Calculated properties

SOGGA predicts that Zr₄PtAu intermetallic [P4/mmm, no. 123] has an electronic density of states near the Fermi level (within about 0.4 eV) of 0.658 states/eV per atom.
r2SCAN+rVV10 gives NiIr₃Co₄ intermetallic [C222, no. 21] an electronic density of states near the Fermi level (within about 0.4 eV) of 0.974 states/eV per atom, a spin polarisation in the vicinity of the Fermi level of -28.21 %, a maximum site-projected spin moment of 2.061 μB and an IrCo–NiCo mixing energy (I41/amd endmembers as reference) of -3.083 meV atom⁻¹.
r2SCAN+SOC gives ZrVW intermetallic [Imma, no. 74] an electronic density of states near the Fermi level (within about 0.4 eV) of 1.149 states/eV per atom.
r2SCAN gives Nb₁₁Ru intermetallic [Immm, no. 71] an electronic density of states near the Fermi level (within about 0.4 eV) of 1.079 states/eV per atom.
PBEsol predicts that Ga4Al2N5Sb [P3m1] has an electronic density of states near the Fermi level (within about 0.4 eV) of 0.094 states/eV per atom.
vdW-DF predicts that Te [Fmmm, no. 69] has an electronic density of states near the Fermi level (within about 0.4 eV) of 0.787 states/eV per atom.
LDA predicts that Ca₁₀CuAg intermetallic [I4/mmm, no. 139] (under biaxial strain of +2.4% in the (110) plane, other dimensions fixed) has an electronic density of states near the Fermi level (within about 0.4 eV) of 1.064 states/eV per atom, an energy difference ΔE with respect to the unstrained lattice of 7.031 meV atom⁻¹ and a ⟨σ∥⟩ (tension positive) of 1.234 GPa.
LDA predicts that Sc₂TiMgN (scandium titanium magnesium nitride) [P4/mmm, no. 123] has an electronic density of states near the Fermi level (within about 0.4 eV) of 0.797 states/eV per atom.
r2SCAN predicts that ScInSnAl intermetallic [P1̄, no. 2] has an electronic density of states near the Fermi level (within about 0.4 eV) of 0.420 states/eV per atom.
PBEsol predicts that Al3 Sb1 Te2 [C2/m, no. 12] has an electronic density of states near the Fermi level (within about 0.4 eV) of 0.288 states/eV per atom.
LDA gives Ge3 Nb4 Si1 Ta4 [Amm2, no. 38] (remark: doubtful) an electronic density of states near the Fermi level (within about 0.4 eV) of 0.561 states/eV per atom.
r2SCAN predicts that Mo₃ZrSe₈ (molybdenum zirconium selenide) [P3̄m1, no. 164] (keeping the Hf₃ZrSe₈ lattice) has an electronic density of states near the Fermi level (within about 0.4 eV) of 0.502 states/eV per atom, a spin polarisation in the vicinity of the Fermi level of 90.71 % and a maximum site-projected spin moment of 1.937 μB.
HSE06 predicts that Mn₂B (manganese boride) [I4/mcm, no. 140] has an electronic density of states near the Fermi level (within about 0.4 eV) of 0.525 states/eV per atom.
HSE06 predicts that CaCdCu4O6 [Pmm2] (+3% biaxial strain in the (100) plane) has an electronic density of states near the Fermi level (within about 0.4 eV) of 0.208 states/eV per atom, an energy difference ΔE with respect to the unstrained lattice of 7.574 meV atom⁻¹ and a ⟨σ∥⟩ (tension positive) of 3.246 GPa.
HSE06 predicts that Sr₂CaIn₃Bi₆ intermetallic [C2/m, no. 12] ([001]–[010] shear strain: +4.5%) has an electronic density of states near the Fermi level (within about 0.4 eV) of 0.390 states/eV per atom, an energy difference ΔE with respect to the unstrained lattice of 2.322 meV atom⁻¹ and a τ of 0.552 GPa.
LDA gives Ti10AlGa [C2/m] an electronic density of states near the Fermi level (within about 0.4 eV) of 1.312 states/eV per atom.
MS-B86bl gives Ni₂PdSn intermetallic [P4/mmm, no. 123] (remark: doubtful: the average over energy may be far from the value at the Fermi level itself, and can even change the other way) an electronic density of states near the Fermi level (within about 0.4 eV) of 0.691 states/eV per atom.
AM05 predicts that HfTi₂C₃ (hafnium titanium carbide) [P3̄m1, no. 164] (at 5 GPa) has an electronic density of states near the Fermi level (within about 0.4 eV) of 0.134 states/eV per atom.
TPSS gives Mo₅Si (molybdenum silicide) [Cmmm, no. 65] an electronic density of states near the Fermi level (within about 0.4 eV) of 0.789 states/eV per atom.
MS-B86bl predicts that Ge1 Nb1 Si3 W1 [P4/mmm, no. 123] has an electronic density of states near the Fermi level (within about 0.4 eV) of 0.248 states/eV per atom.
optB88-vdW gives Nb₂Ni₄Al₃Ge₃ (niobium nickel aluminum germanide) [I4/mmm, no. 139] (at 10 GPa) an electronic density of states near the Fermi level (within about 0.4 eV) of 0.339 states/eV per atom.
r2SCAN+rVV10 predicts that CaCl2-type RuO₂ has an electronic density of states near the Fermi level (within about 0.4 eV) of 0.608 states/eV per atom.
r2SCAN gives HfNiGe [Pnma] an electronic density of states near the Fermi level (within about 0.4 eV) of 0.349 states/eV per atom.
HSE06 predicts that Cd2Gd2NiPtGe4 [C222] has an electronic density of states near the Fermi level (within about 0.4 eV) of 0.207 states/eV per atom, a spin polarisation in the vicinity of the Fermi level of -0.85 %, a maximum site-projected spin moment of 7.138 μB and a CdGdPtGe₂–CdGdNiGe₂ mixing energy (I4̄m2 endmembers as reference) of -4.605 meV atom⁻¹.